First-principles data

- orthorhombic BaInF5 [Immm, orthorhombic]: r2SCAN volume 20.2 Å³ per atom
- trigonal NaTlOsBr6 [P-31c, trigonal]: r2SCAN+rVV10 volume 31.6 Å³ per atom
- orthorhombic Ni5ZnB2 [Immm, orthorhombic]: r2SCAN volume 9.9 Å³ per atom
- orthorhombic V12Fe3Co [Pmmm, orthorhombic]: r2SCAN volume 12.4 Å³ per atom
- La4ZnIn [C2/m]: r2SCAN volume 32.1 Å³ per atom
- triclinic RbTiSe2S [P-1, triclinic]: r2SCAN+rVV10 volume 27.5 Å³ per atom
- monoclinic CsLiCrTe3 [P21/m, monoclinic]: r2SCAN+rVV10 volume 31.1 Å³ per atom
- tetragonal FrSr2Nb3O10 [P4/mmm, tetragonal]: r2SCAN volume 15.1 Å³ per atom